Calculated properties

Formula; Space group; Case; Theory; Remark; Result
Pd₁₆S₇; #217; r2SCAN-relaxed structure; r2SCAN; -; product ρλ of resistivity and mean free path (constant mean free path) 27.1 ×10⁻¹⁶ Ω m²
CuBaP; #194; r2SCAN-relaxed structure; PBEsol; -; "product ρλ of resistivity and mean free path (constant mean free path, along a) 56.9 ×10⁻¹⁶ Ω m²; product ρλ of resistivity and mean free path (constant mean free path, along c) 119 ×10⁻¹⁶ Ω m²; product ρλ of resistivity and mean free path (constant mean free path, from the conductivity's mean over directions) 69.0 ×10⁻¹⁶ Ω m²"
MgPd2; Pnma; r2SCAN structure, axes b < a < c; PBEsol; -; "product ρλ of resistivity and mean free path (constant mean free path, along a) 14.5 ×10⁻¹⁶ Ω m²; product ρλ of resistivity and mean free path (constant mean free path, along b) 30.0 ×10⁻¹⁶ Ω m²; product ρλ of resistivity and mean free path (constant mean free path, along c) 16.3 ×10⁻¹⁶ Ω m²; product ρλ of resistivity and mean free path (constant mean free path, from the conductivity's mean over directions) 18.4 ×10⁻¹⁶ Ω m²"
BiPb₃Pt; #136; r2SCAN-relaxed structure; r2SCAN; without dispersion, so weakly bound layers or chains may lie too far apart; "product ρλ of resistivity and mean free path (constant mean free path, along a) 29.2 ×10⁻¹⁶ Ω m²; product ρλ of resistivity and mean free path (constant mean free path, along c) 14.9 ×10⁻¹⁶ Ω m²; product ρλ of resistivity and mean free path (constant mean free path, from the conductivity's mean over directions) 22.1 ×10⁻¹⁶ Ω m²"
α-ThSi2-type LaGe₂; #141; r2SCAN-relaxed structure; r2SCAN; -; "product ρλ of resistivity and mean free path (constant mean free path, along a) 20.8 ×10⁻¹⁶ Ω m²; product ρλ of resistivity and mean free path (constant mean free path, along c) 16.1 ×10⁻¹⁶ Ω m²; product ρλ of resistivity and mean free path (constant mean free path, from the conductivity's mean over directions) 19.0 ×10⁻¹⁶ Ω m²"
YIrSi3; I4mm; r2SCAN structure; r²SCAN with spin–orbit coupling; -; "product ρλ of resistivity and mean free path (constant mean free path, along a) 22.1 ×10⁻¹⁶ Ω m²; product ρλ of resistivity and mean free path (constant mean free path, along c) 18.7 ×10⁻¹⁶ Ω m²; product ρλ of resistivity and mean free path (constant mean free path, from the conductivity's mean over directions) 20.9 ×10⁻¹⁶ Ω m²"
NiHf₄P; #124; r2SCAN-relaxed structure; HSE06; -; "product ρλ of resistivity and mean free path (constant mean free path, along a) 23.7 ×10⁻¹⁶ Ω m²; product ρλ of resistivity and mean free path (constant mean free path, along c) 13.9 ×10⁻¹⁶ Ω m²; product ρλ of resistivity and mean free path (constant mean free path, from the conductivity's mean over directions) 19.2 ×10⁻¹⁶ Ω m²"
Ta₂Si; #140; r2SCAN-relaxed structure; PBEsol; -; "product ρλ of resistivity and mean free path (constant mean free path, along a) 19.0 ×10⁻¹⁶ Ω m²; product ρλ of resistivity and mean free path (constant mean free path, along c) 14.8 ×10⁻¹⁶ Ω m²; product ρλ of resistivity and mean free path (constant mean free path, from the conductivity's mean over directions) 17.4 ×10⁻¹⁶ Ω m²"
LuOs3B2; P6/mmm; r2SCAN structure; PBEsol; -; "product ρλ of resistivity and mean free path (constant mean free path, along a) 14.5 ×10⁻¹⁶ Ω m²; product ρλ of resistivity and mean free path (constant mean free path, along c) 9.53 ×10⁻¹⁶ Ω m²; product ρλ of resistivity and mean free path (constant mean free path, from the conductivity's mean over directions) 12.4 ×10⁻¹⁶ Ω m²"
PdSn; Pnma; r2SCAN structure, axes b < a < c; HSE06; -; "product ρλ of resistivity and mean free path (constant mean free path, along a) 15.2 ×10⁻¹⁶ Ω m²; product ρλ of resistivity and mean free path (constant mean free path, along b) 15.1 ×10⁻¹⁶ Ω m²; product ρλ of resistivity and mean free path (constant mean free path, along c) 20.4 ×10⁻¹⁶ Ω m²; product ρλ of resistivity and mean free path (constant mean free path, from the conductivity's mean over directions) 16.6 ×10⁻¹⁶ Ω m²"
SnGa₅Ba₅; #187; r2SCAN-relaxed structure; r2SCAN; -; "product ρλ of resistivity and mean free path (constant mean free path, along a) 35.9 ×10⁻¹⁶ Ω m²; product ρλ of resistivity and mean free path (constant mean free path, along c) 43.9 ×10⁻¹⁶ Ω m²; product ρλ of resistivity and mean free path (constant mean free path, from the conductivity's mean over directions) 38.2 ×10⁻¹⁶ Ω m²"
PtSbS; P213; r2SCAN structure; r2SCAN; -; product ρλ of resistivity and mean free path (constant mean free path) 27.5 ×10⁻¹⁶ Ω m²
Pd₃La₇; #186; r2SCAN-relaxed structure; LAK; -; "product ρλ of resistivity and mean free path (constant mean free path, along a) 38.4 ×10⁻¹⁶ Ω m²; product ρλ of resistivity and mean free path (constant mean free path, along c) 22.3 ×10⁻¹⁶ Ω m²; product ρλ of resistivity and mean free path (constant mean free path, from the conductivity's mean over directions) 31.0 ×10⁻¹⁶ Ω m²"
LuCoC2; Amm2; r2SCAN structure, axes a < b < c; HSE06; -; "product ρλ of resistivity and mean free path (constant mean free path, along a) 21.3 ×10⁻¹⁶ Ω m²; product ρλ of resistivity and mean free path (constant mean free path, along b) 39.0 ×10⁻¹⁶ Ω m²; product ρλ of resistivity and mean free path (constant mean free path, along c) 42.5 ×10⁻¹⁶ Ω m²; product ρλ of resistivity and mean free path (constant mean free path, from the conductivity's mean over directions) 31.2 ×10⁻¹⁶ Ω m²"
HfLa₃Sb₅; #193; r2SCAN-relaxed structure; LAK; without dispersion, so weakly bound layers or chains may lie too far apart; "product ρλ of resistivity and mean free path (constant mean free path, along a) 75.6 ×10⁻¹⁶ Ω m²; product ρλ of resistivity and mean free path (constant mean free path, along c) 20.2 ×10⁻¹⁶ Ω m²; product ρλ of resistivity and mean free path (constant mean free path, from the conductivity's mean over directions) 39.5 ×10⁻¹⁶ Ω m²"
Ta₂La₃N₆; #139; r2SCAN-relaxed structure; PBEsol; -; "product ρλ of resistivity and mean free path (constant mean free path, along a) 24.7 ×10⁻¹⁶ Ω m²; product ρλ of resistivity and mean free path (constant mean free path, along c) 327 ×10⁻¹⁶ Ω m²; product ρλ of resistivity and mean free path (constant mean free path, from the conductivity's mean over directions) 35.7 ×10⁻¹⁶ Ω m²"
Os₂LuSi₂; #139; -; PBEsol; not checked against measurements; "product ρλ of resistivity and mean free path (constant mean free path, along a) 12.5 ×10⁻¹⁶ Ω m²; product ρλ of resistivity and mean free path (constant mean free path, along c) 9.11 ×10⁻¹⁶ Ω m²; product ρλ of resistivity and mean free path (constant mean free path, averaged over directions) 11.1 ×10⁻¹⁶ Ω m²"
Mg₂Ca; #194; r2SCAN-relaxed structure; LAK; -; "product ρλ of resistivity and mean free path (constant mean free path, along a) 18.1 ×10⁻¹⁶ Ω m²; product ρλ of resistivity and mean free path (constant mean free path, along c) 16.7 ×10⁻¹⁶ Ω m²; product ρλ of resistivity and mean free path (constant mean free path, from the conductivity's mean over directions) 17.6 ×10⁻¹⁶ Ω m²"
IrTe₂; #12; crystal structure from r²SCAN, cell edges b, c, a in order of increasing length; PBEsol; -; product ρλ of resistivity and mean free path (constant mean free path, from the conductivity's mean over directions) 55.5 ×10⁻¹⁶ Ω m²
A15 Nb3Al; Pm-3n; r2SCAN structure; LAK; the lattice has imaginary phonons at 295 K in one or more functionals; product ρλ of resistivity and mean free path (constant mean free path) 7.38 ×10⁻¹⁶ Ω m²
BaGe; #63; r2SCAN-optimized geometry with lattice parameters c < a < b; HSE06; -; "product ρλ of resistivity and mean free path (constant mean free path, along a) 79.9 ×10⁻¹⁶ Ω m²; product ρλ of resistivity and mean free path (constant mean free path, along b) 260 ×10⁻¹⁶ Ω m²; product ρλ of resistivity and mean free path (constant mean free path, along c) 48.3 ×10⁻¹⁶ Ω m²; product ρλ of resistivity and mean free path (constant mean free path, from the conductivity's mean over directions) 81.0 ×10⁻¹⁶ Ω m²"
C49 HfSi₂; #63; -; RPBE; not checked against measurements; "product ρλ of resistivity and mean free path (constant mean free path, along a) 19.1 ×10⁻¹⁶ Ω m²; product ρλ of resistivity and mean free path (constant mean free path, along b) 39.4 ×10⁻¹⁶ Ω m²; product ρλ of resistivity and mean free path (constant mean free path, along c) 16.1 ×10⁻¹⁶ Ω m²; product ρλ of resistivity and mean free path (constant mean free path, averaged over directions) 21.4 ×10⁻¹⁶ Ω m²"
Sc3RhC4; Immm; r2SCAN structure, axes a < b < c; r²SCAN with spin–orbit coupling; the lattice has imaginary phonons at 295 K in one or more functionals; "product ρλ of resistivity and mean free path (constant mean free path, along a) 14.0 ×10⁻¹⁶ Ω m²; product ρλ of resistivity and mean free path (constant mean free path, along b) 11.8 ×10⁻¹⁶ Ω m²; product ρλ of resistivity and mean free path (constant mean free path, along c) 92.9 ×10⁻¹⁶ Ω m²; product ρλ of resistivity and mean free path (constant mean free path, from the conductivity's mean over directions) 18.0 ×10⁻¹⁶ Ω m²"
Pd₂NiTe₂; #72; r2SCAN-optimized geometry with lattice parameters c < a < b; r2SCAN; -; "product ρλ of resistivity and mean free path (constant mean free path, along a) 17.7 ×10⁻¹⁶ Ω m²; product ρλ of resistivity and mean free path (constant mean free path, along b) 16.1 ×10⁻¹⁶ Ω m²; product ρλ of resistivity and mean free path (constant mean free path, along c) 18.2 ×10⁻¹⁶ Ω m²; product ρλ of resistivity and mean free path (constant mean free path, from the conductivity's mean over directions) 17.3 ×10⁻¹⁶ Ω m²"